RbK2NaI4 in P2/m | r2SCAN shifted to the HSE06 gap + spin-orbit coupling | E_onset (direct absorption, α = 1/μm) 4.48 eV | calculated E_onset − Eg 0.04 eV | E_onset (direct absorption, α = 10/μm) 5.61 eV | coefficient of direct absorption for 589 nm light 0.00 per μm | ideal solar conversion efficiency of a 0.5 micron thick PV cell without phonon-assisted absorption 0.0 %
Ag2SnCl6 in R-3 | r2SCAN+rVV10 shifted to the HSE06 gap | E_onset (direct absorption, α = 1/μm) 3.46 eV | calculated E_onset − Eg 0.23 eV | E_onset (direct absorption, α = 10/μm) 4.64 eV | coefficient of direct absorption for 589 nm light 0.00 per μm | ideal solar conversion efficiency of a 0.5 micron thick PV cell without phonon-assisted absorption 1.4 %
CsCuAlF6 in Pnma | r2SCAN shifted to the HSE06 gap | E_onset (direct absorption, α = 1/μm) 4.67 eV | calculated E_onset − Eg 0.09 eV | E_onset (direct absorption, α = 10/μm) 6.23 eV | coefficient of direct absorption for 589 nm light 0.00 per μm | ideal solar conversion efficiency of a 0.5 micron thick PV cell without phonon-assisted absorption 0.0 %
tetragonal chromium antimonate in No. 119 | r2SCAN+U shifted to the HSE06 gap | E_onset (direct absorption, α = 1/μm) 3.23 eV | calculated E_onset − Eg 0.19 eV | E_onset (direct absorption, α = 10/μm) 4.26 eV | coefficient of direct absorption for 589 nm light 0.00 per μm | ideal solar conversion efficiency of a 0.5 micron thick PV cell without phonon-assisted absorption 2.4 %
YPd2F11 in I4/mcm | r2SCAN shifted to the HSE06 gap | E_onset (direct absorption, α = 1/μm) 3.62 eV | calculated E_onset − Eg 0.25 eV | E_onset (direct absorption, α = 10/μm) 3.73 eV | coefficient of direct absorption for 589 nm light 0.00 per μm | ideal solar conversion efficiency of a 0.5 micron thick PV cell without phonon-assisted absorption 0.8 %
MgCr2O(PO4)2 in Pnma | r2SCAN+U shifted to the HSE06 gap | E_onset (direct absorption, α = 1/μm) 4.44 eV | calculated E_onset − Eg 0.46 eV | E_onset (direct absorption, α = 10/μm) 4.85 eV | coefficient of direct absorption for 589 nm light 0.00 per μm | ideal solar conversion efficiency of a 0.5 micron thick PV cell without phonon-assisted absorption 0.0 %
C16H14O2 in P21212 | r2SCAN+rVV10 shifted to the HSE06 gap | E_onset (direct absorption, α = 1/μm) 4.26 eV | calculated E_onset − Eg 0.02 eV | E_onset (direct absorption, α = 10/μm) 4.52 eV | coefficient of direct absorption for 589 nm light 0.00 per μm | ideal solar conversion efficiency of a 0.5 micron thick PV cell without phonon-assisted absorption 0.0 %
C4H12Cl4N2Pt in Cmce | r2SCAN+rVV10 shifted to the HSE06 gap | E_onset (direct absorption, α = 1/μm) 5.06 eV | calculated E_onset − Eg 1.37 eV | E_onset (direct absorption, α = 10/μm) 5.30 eV | coefficient of direct absorption for 589 nm light 0.00 per μm | ideal solar conversion efficiency of a 0.5 micron thick PV cell without phonon-assisted absorption 0.0 %